DFT results

| Crystal | System | Theory | Remark | Result |
|---|---|---|---|---|
| amorphous SiO<sub>2</sub> with a surface OH density of 4.1 nm⁻² | surface Si atom (bonded to 3 O, and to O of the adsorbate; 3.4 Å below the adsorbate-free surface's top heavy atom) beside adsorbed atomic O, coverage 0.69 per nm² | PBEsol ΔSCF on r2SCAN+rVV10 geometries | its lab check passed, but had no case like this; one small patch, and a learned potential made the glass; the surface is metastable, as it has a lower form; a bond of the surface opens | core-level Si 2p3/2 binding energy (from the vacuum level of the adsorbate-free surface, calibrated to one measured line) 108.71 eV; core-level Si 2p3/2 binding-energy shift (relative to the substrate's own line) 0.12 eV |
| pristine p(2×2)-reconstructed Si(100) with buckled dimers | surface Si atom (bonded to 3 Si, and to S of the adsorbate; 0.5 Å below the adsorbate-free surface's top heavy atom) beside intact adsorbed MeSH, coverage 0.85 per nm² | PBEsol ΔSCF on r2SCAN+rVV10 geometries | its lab check passed, but had no case like this; at best metastable, as a reacted form is lower | core-level Si 2p3/2 binding energy (from the vacuum level of the adsorbate-free surface, calibrated to one measured line) 104.93 eV; core-level Si 2p3/2 binding-energy shift (relative to the substrate's own line) 0.59 eV |
| bare β-Si3N4(0001) | surface Si atom (bonded to 3 N, and to O of the adsorbate; 0.2 Å below the adsorbate-free surface's top heavy atom) beside reacted H2O (split into OH (on Si) and H (on N)), coverage 0.67 per nm² | r2SCAN ΔSCF on r2SCAN+rVV10 geometries | its lab check passed, but had no case like this; the surface is metastable, as it has a lower form; other products may be lower | core-level Si 2p3/2 binding energy (from the vacuum level of the adsorbate-free surface, calibrated to one measured line) 107.22 eV; core-level Si 2p3/2 binding-energy shift (relative to the substrate's own line) 0.41 eV; initial-state part of the Si 2p3/2 shift (relative to the substrate's own line) 0.04 eV; final-state (screening) part of the Si 2p3/2 shift (relative to the substrate's own line) 0.37 eV |
| adsorbate-free CoSi<sub>2</sub>(111) cut to expose an intact Si-Co-Si sandwich layer | surface Si atom (bonded to 3 Co and Si, and to O of the adsorbate; 0.1 Å above the adsorbate-free surface's top heavy atom) beside intact adsorbed Co(CO)3(NO), coverage 0.91 per nm² | PBEsol ΔSCF on r2SCAN+rVV10 geometries | its lab check passed, but had no case like this; at best metastable, as a reacted form is lower | core-level Si 2p3/2 binding energy (from the Fermi level, calibrated to one measured line) 99.63 eV; core-level Si 2p3/2 binding-energy shift (relative to the substrate's own line) 0.05 eV |
| clean NiSi(010) slab (Miller indices referred to the Pnma cell with b shortest) | surface Si atom (bonded to 4 Ni and Si, and to O of the adsorbate; level with the adsorbate-free surface's top heavy atom) beside reacted WOCl4 (split into Cl3OW (on Ni and Si) and Cl (on Si)), coverage 0.89 per nm² | PBEsol ΔSCF on r2SCAN+rVV10 geometries | its lab check passed, but had no case like this; the thin slab distorts; the surface is metastable, as it has a lower form; other products may be lower | core-level Si 2p3/2 binding energy (from the Fermi level, calibrated to one measured line) 100.04 eV; core-level Si 2p3/2 binding-energy shift (relative to the substrate's own line) 0.28 eV |